amorphous indium gallium zinc oxide with an atomic ratio of In:Ga:Zn = 1:4:1, Ga atom (bonded to 4 O; 3.29 Å from the defect) at an O vacancy (charge 0; the missing O was bonded to 3 Ga; nearest metals Ga at 1.5 Å, Ga at 1.7 Å, Ga at 2.5 Å, Ga at 3.3 Å and Ga at 3.5 Å); HSE06 on r²SCAN geometries (remark: such values missed their lab check; a learned potential made the glass); quadrupole coupling C_Q of ⁷¹Ga 24.9 MHz